Simulation summary

In5 Ni2 Zr1 (100) in I4/mmm, 8.6 Å slab / DFT (PBEsol) / surface energy γ: 1.16 J m-2